{"compound": "α-cristobalite SiO2(101) with 4.9 single silanols per nm²", "system": "ordered monolayer of the silanetriol C11H27NO3Si (O-H* + R-Si(OH)3 → O-Si(OH)2R* + H2O, R = 11-aminoundecyl)", "method": "r2SCAN+rVV10 on rev-vdW-DF2 geometries", "remark": "this kind of calculation missed its lab check; the silanes aren't cross-linked", "packing density with the lowest energy per molecule (out of 2.45 and 4.9) [molecules/nm²]": 2.45}
{"compound": "the reaction N2* → 2 N* on Al-terminated Al3Ta(110)", "method": "rev-vdW-DF2", "remark": "not checked against measurements", "reaction energy (each species adsorbed separately) [eV]": -1.59}
{"compound": "amorphous MoO3 with 4.1 OH per nm² (a model of molybdenum's native oxide)", "system": "reaction [C2H5O]* + Hf(NMe2)4 → NMe2* + [C2H5O]Hf(NMe2)3 (Hf(NMe2)4 = tetrakis(dimethylamido)hafnium) at a full inhibitor layer of ethanol (bound by EtOH + OH* → C2H5O* + H2O; 3.4 per nm²), less one molecule per cell,, 1.46 nm² cell", "method": "r2SCAN+rVV10", "remark": "not checked against measurements; one patch of a glass that a learned potential made", "reaction energy (from the separated reactants to the adsorbed products) [eV]": -2.23, "reaction energy (from the separated reactants to the separated products) [eV]": -0.75}
{"compound": "the reactant complex of the gas-phase reaction MoF6 + cyclo[NHSiH2NHSiH2] → Mo(cyclo[NSiH2NHSiH2])F5 + HF", "system": "singlet; second reactant: a molecular model of a silazane ring of two Si; surface modeled: silicon nitride", "method": "ωB97X-D3(BJ)", "total Hirshfeld charge on the first reactant's atoms [e]": -0.20}
{"compound": "amorphous indium-zinc oxide (1:1 In:Zn)", "system": "O atom (bonded to 2 In and 2 Zn; 3.93 Å from the defect) at interstitial H (charge +1; as a hydroxyl; nearest metals Zn at 2.2 Å, Zn at 2.3 Å, In at 2.4 Å, Zn at 2.8 Å and In at 2.9 Å)", "method": "HSE06 on r2SCAN geometries", "remark": "such values missed their lab check; a learned potential made the glass", "quadrupole coupling C_Q of ¹⁷O [MHz]": 2.84}
{"compound": "GaN(0001) with H background coverage around the reaction site", "system": "reaction H2(g) + C2H5* → H* + C2H6(g) (exchange with a surface group; the molecule's H atom bonds to the surface group's C atom, and the rest of the molecule stays on the surface) at a surface Ga atom, H on three top atoms in four, a neighbouring Ga bears H, 1.05 nm² cell", "method": "r2SCAN+rVV10", "remark": "not checked against measurements", "activation barrier (from the adsorbed state) [eV]": 1.01, "transition-state energy (relative to the separated reactants) [eV]": 0.77, "reverse barrier (from the adsorbed products) [eV]": 1.30, "overall barrier (largest rise from any state to a later one, desorption included) [eV]": 1.01}
{"compound": "product complex for Si(OCH3)3(CH2CH2CH3) + HOSiH2OSiH2OH → Si(OCH3)2(CH2CH2CH3)(OSiH2OSiH2OH) + CH3OH in the gas phase", "system": "singlet; second reactant: a molecular model of a pair of neighbouring silanols; surface modeled: silica", "method": "ωB97M-V//ωB97X-D3(BJ)", "remark": "not checked against measurements", "enthalpy at 298 K relative to the separated reactants [kJ/mol]": -77.4}
{"compound": "amorphous InGaZnO_x (In/Ga/Zn molar ratio 1/1/2)", "system": "11 O atoms (those within 4 Å of the defect) at an O vacancy holding one H (charge +1; as H on metal; the missing O was bonded to 1 In and 3 Zn; nearest metals Zn at 1.8 Å, In at 2.1 Å, Zn at 2.3 Å, Zn at 2.5 Å and Zn at 3.6 Å)", "method": "DFT (r2SCAN)", "remark": "not checked against measurements; a learned potential made the glass; without the cell's charged background, about 0.2 eV higher per unit of positive charge", "mean initial-state O 1s binding-energy shift (relative to the same atoms without the defect) [eV]": 0.29}
{"compound": "isolated Mn⁰–Sn⁰ atom pair", "system": "lowest electronic state found, relative to the separate atoms", "method": "scalar-relativistic MP2", "remark": "not checked against measurements; less sure, as one determinant describes the pair poorly", "interaction energy (0.9 Å apart) [eV]": 244.7, "interaction energy (1.2 Å apart) [eV]": 70.73}
{"compound": "CoSi2", "space_group": "#225", "system": "(311) facet, fluorite-type structure, 16.0 Å slab, relaxed in the 1×1 cell, cut between atomic planes 0.40 Å apart, with Co outermost on one side and Si on the other, on the side cut with Co outermost, for the Co atom 2.01 Å below the outermost atom", "method": "DFT (r2SCAN)", "remark": "may be of another magnetic state; r2SCAN probably overstates the clean faces' magnetism", "outward displacement from the bulk site [Å]": -2.38, "lateral displacement from the bulk site [Å]": 1.14, "Bader charge [e]": -0.36, "shortest Co-Si distance [Å]": 2.363}
{"compound": "Si(111), with one H on each top Si atom", "system": "etch step (*Si)SiH2Cl + HF(g) + H2O(g) → *SiH + H2O(g) + SiH2ClF(g) (HF breaking the last Si-Si back bond, with H2O as the proton's relay), 1.15 nm² cell", "method": "HSE06-D3(BJ)//r2SCAN+rVV10 with a ωB97M-V cluster correction", "remark": "r2SCAN+rVV10 missed its lab check on barriers", "activation barrier (from the adsorbed state) [eV]": 1.06, "transition-state energy (relative to the separated reactants) [eV]": 0.42, "reverse barrier (from the adsorbed products) [eV]": 1.94, "overall barrier (largest rise from any state to a later one, desorption included) [eV]": 1.16}
{"compound": "product complex of the gas-phase protolysis Rh(Me-amd)(CO)2 + HCl → RhCl(CO)2 + HMe-amd", "system": "singlet; HMe-amd: N,N'-dimethylacetamidine, Me-amd: N,N'-dimethylacetamidinate", "method": "ωB97M-V//ωB97X-D3(BJ)", "remark": "not checked against measurements", "enthalpy at 298 K relative to the separated reactants [kJ/mol]": -135.2}
{"compound": "4H-SiC", "system": "F interstitial defect (F_{i}), in its lowest form at each charge", "method": "hybrid DFT (HSE06)", "remark": "not checked against measurements", "lowest principal value of the elastic dipole (positive if it expands the crystal) (charge -1, Fermi level at the valence band top) [eV]": 11.2, "middle principal value of the elastic dipole (positive if it expands the crystal) (charge -1, Fermi level at the valence band top) [eV]": 11.2, "highest principal value of the elastic dipole (positive if it expands the crystal) (charge -1, Fermi level at the valence band top) [eV]": 15.9}
{"compound": "near-interfacial nitrogen vacancy in the Si2N2O/Si(001) system", "system": "1.4 Å into the amorphous Si2N2O from interface 1, total charge +1, reaction: among the atoms of the N vacancy + H2, a step that breaks N-Si, Si-Si and H-H and forms Si-H and Si-H", "method": "DFT (r2SCAN)", "remark": "one path at one site in one model; a more direct path may be much lower; only H's modes are counted; not checked against measurements", "zero-point correction to the forward barrier (with hydrogen) [eV]": -0.033, "zero-point correction to the forward barrier (with deuterium) [eV]": -0.023, "zero-point correction to the reverse barrier (with hydrogen) [eV]": -0.087, "zero-point correction to the reverse barrier (with deuterium) [eV]": -0.062, "zero-point correction to the reaction energy (with hydrogen) [eV]": 0.055, "zero-point correction to the reaction energy (with deuterium) [eV]": 0.039}
{"compound": "amorphous indium-zinc oxide (1:2 In:Zn)", "system": "O atom (bonded to 1 In and 3 Zn at 1.94 to 2.12 Å) (the highest in coupling of 3 such), defect-free, quenched sample 1", "method": "r2SCAN with semicore states", "remark": "such values missed their lab check; a learned potential made the glass", "quadrupole coupling C_Q of ¹⁷O [MHz]": 1.72}
{"compound": "W(110)/a-Al2O3/W(110)", "system": "O atom (bonded to 3 Al at 1.85 to 1.86 Å; 4.0 Å into the amorphous Al2O3 from the electrode's outer plane) in a stack", "method": "r2SCAN ΔSCF", "remark": "atoms' shifts narrowly missed their lab check; one small model of the interface; the stack has a lower, rebuilt form; the shift's zero is unsure by a few tenths of an eV", "core-level O 1s binding-energy shift (relative to the mean line 3 to 5.5 Å from the metal in the amorphous Al2O3) [eV]": -0.12}